the reactant complex of the gas-phase ligand exchange Hf(C2H5)F3 + Zn(C2H5)2 → Hf(C2H5)2F2 + Zn(C2H5)F, singlet
functional: ωB97X-D3(BJ)
distance between the Zn and F atoms that become bonded in the reaction: 2.69 Å
Mayer bond order (MBO) of the Zn–F bond created during the reaction: 0.06